[PET-MAD-S 1.6 (machine-learned potential)] Ta3V2C5 (Immm): volume = 10 Å³/atom
[PBE+D3(BJ)] gamma-InSe (R3m), neutral indium monovacancy (V_In) (site 2 of 2), 28-atom supercell at -0.5% (0001) epitaxial strain: mean outward shift of the defect site's first shell of neighbours = -0.776 Å, largest shift of a host atom = 1.348 Å
[r2SCAN] LaCu2Ge2 (I4/mmm), Al substituting for Ge, 25% Al: density of states within about 0.4 eV of the Fermi level = 0.331 states/eV per atom
[optB88-vdW] GeSb (Fm-3m): calculated band gap = 0.0 eV